With GFN1-xTB (tight binding), we obtain for Ti5CN4 in Immm, orthorhombic (uniaxial ε_[001] = -2.4%, ε⊥ = 0) a strain-induced change in total energy of 6.132 meV/atom and a uniaxial stress (tension positive) of -9.989 GPa.
With PET-OMat-S (machine-learned potential), we obtain for Zr2Ti2CrN5 in Immm, orthorhombic (ε_[100] = +3%, uniaxial) a strain-induced change in total energy of 9.747 meV/atom and a uniaxial stress (tension positive) of 9.861 GPa.
Calculations on wurtzite aluminium nitride ((0001) in-plane biaxial strain of -2.4%, no out-of-plane cell relaxation) with SevenNet-l3i5 (machine-learned potential) yield a strain-induced change in total energy of 20.42 meV/atom and an average in-plane stress (tensile positive) of -13.51 GPa.
Calculations on BeGa2O4 in P21/m (+3.6% biaxial strain in the (001) plane) with PET-OMat-S+D3(BJ) (machine-learned potential) yield a strain-induced change in total energy of 18.00 meV/atom and an average in-plane stress (tensile positive) of 6.830 GPa.
With DFT (LDA), we obtain for Sc2InGaO6 in P-3m1, trigonal (+1% (0001) biaxial strain) a strain-induced change in total energy of 2.963 meV/atom and an average in-plane stress (tensile positive) of 4.128 GPa.
Calculations on an atomically thin sheet of BiSbSe3 (both in-plane lattice constants changed by +3%) with PET-OMat-S (machine-learned potential) yield a strain-induced change in total energy of 12.04 meV/atom and an avg. in-plane σ2D (tension > 0) of 2.059 N/m.
Calculations on HfSn3O8 in C222 (-0.75% biaxial strain in the (001) plane) with DFT-r2SCAN yield a strain-induced change in total energy of 1.042 meV/atom and an average in-plane stress (tensile positive) of -1.428 GPa.
Calculations on SnBi4Te7 in P-3m1, trigonal (+0.75% (0001) biaxial strain) with rev-vdW-DF2 yield a strain-induced change in total energy of 0.719 meV/atom and an average in-plane stress (tensile positive) of 0.452 GPa.